Computed values

Sn₃Zn₄SeTe₆ in C2/m
functional: DFT-PBEsol
density of states within about 0.4 eV of the Fermi level: 0.249 states/eV per atom

GdCo₂Ge₂ in I4/mmm
functional: DFT-HSE06
remark: not the ground state
net magnetic moment: 1.40 μB per atom

MgCN₂ (magnesium cyanamide) in R3̄m, uniaxial strain ∥ [0001]: -1%
functional: TM
mean electron effective mass: 0.96 electron masses

ordered Ga₀.₂₅Al₀.₇₅P in Pmm2, (100) plane strained biaxially by +1.5%
functional: GAM
volume: 21.0 Å³ per atom